Compound & Symmetry & System & Functional & Result \\
\hline
intermetallic Fe2RhCo & #65 & (100) in-plane biaxial strain of +1% & GGA-PBEsol & longest Rh–neighbour distance in the first coordination sphere 2.898 angstrom; relative change in the (100) interplanar spacing -1.204 % \\
intermetallic Rh2NiCu2Al5 & #12 & under uniaxial strain of +1.6% in the [010] direction & GGA-PBEsol & longest Rh–neighbour distance in the first coordination sphere 3.007 angstrom; average transverse strain -0.389 % \\
Ta3Ru2Rh2Co5 & Pmm2 & -1.5% biaxial strain in the (001) plane & GGA-PBE & longest Rh–neighbour distance in the first coordination sphere 2.704 angstrom; relative change in the (001) interplanar spacing 1.599 % \\
IrRh2Al3 & C2/m & -3.6% biaxial strain in the (001) plane & GGA-PBEsol & longest Rh–neighbour distance in the first coordination sphere 2.602 angstrom; relative change in the (001) interplanar spacing 2.705 % \\
intermetallic RhCu2Al6 & #12 & external pressure of 15 GPa & r²SCAN & longest Rh–neighbour distance in the first coordination sphere 2.714 angstrom; relative volume change -10.22 % \\
intermetallic Ru2Rh3CoAl6 & #47 & under uniaxial strain of -3% in the [001] direction & GGA-PBE & longest Rh–neighbour distance in the first coordination sphere 3.028 angstrom; average transverse strain 0.840 % \\
Pd3Rh3SbBi5 & #8 & under uniaxial strain of +2.4% in the [010] direction & GGA-PBE & longest Rh–neighbour distance in the first coordination sphere 2.930 angstrom; average transverse strain -0.880 % \\